Computed values

According to r2SCAN+rVV10, Mg<sub>2</sub>SBr<sub>2</sub> (R-3m) has a Mg–S nearest-neighbor distance of 2.63 Å and a Mg–Br nearest-neighbor distance of 2.65 Å. According to r²SCAN, GaZnRhBa (R3m) has a Rh–Ga nearest-neighbor distance of 2.53 Å, a Rh–Zn nearest-neighbor distance of 2.62 Å and a Ba–Zn nearest-neighbor distance of 3.21 Å. According to r2SCAN+rVV10, C<sub>7</sub>H<sub>17</sub>EuO<sub>11</sub> (P-1) has a H–O nearest-neighbor distance of 0.98 Å, a H–C nearest-neighbor distance of 1.09 Å, a C–O nearest-neighbor distance of 1.25 Å and a Eu–O nearest-neighbor distance of 2.32 Å. At the r²SCAN level, Pd<sub>7</sub>Ti (I4/mmm) shows a shortest Pd–Pd bond length of 2.71 Å and a Ti–Pd nearest-neighbor distance of 2.71 Å. According to r²SCAN, Fe2RhPt2 (C2/m) has a shortest Fe–Fe bond length of 2.60 Å, a Fe–Pt nearest-neighbor distance of 2.62 Å and a Fe–Rh nearest-neighbor distance of 2.65 Å. According to r2SCAN+U, NiAgLiF<sub>4</sub> (Imma) has a Li–F nearest-neighbor distance of 1.97 Å, a Ni–F nearest-neighbor distance of 2.00 Å and an Ag–F nearest-neighbor distance of 2.23 Å. According to r²SCAN, Ba3Sn4Bi (I4/mcm) has a shortest Sn–Sn bond length of 2.99 Å and a Ba–Bi nearest-neighbor distance of 3.37 Å. According to r²SCAN, Co<sub>5</sub>CrP (P4/mmm) has a Co–P nearest-neighbor distance of 2.22 Å, a shortest Co–Co bond length of 2.46 Å and a Cr–Co nearest-neighbor distance of 2.46 Å. According to r2SCAN+rVV10, Rb<sub>2</sub>CsI<sub>2</sub>Br (I4/mmm) has a Rb–Br nearest-neighbor distance of 3.52 Å, a Cs–Br nearest-neighbor distance of 3.63 Å and a Rb–I nearest-neighbor distance of 3.64 Å. According to r²SCAN, Li2CuP4O12 (P-1) has a P–O nearest-neighbor distance of 1.47 Å, a Cu–O nearest-neighbor distance of 1.92 Å and a Li–O nearest-neighbor distance of 1.95 Å. According to r²SCAN, AlPt<sub>2</sub> (Pmma) has a Pt–Al nearest-neighbor distance of 2.52 Å. At the r2SCAN+rVV10 level, Cs3TlBr4 (P2/c) shows a Tl–Br nearest-neighbor distance of 3.36 Å and a Cs–Br nearest-neighbor distance of 3.51 Å.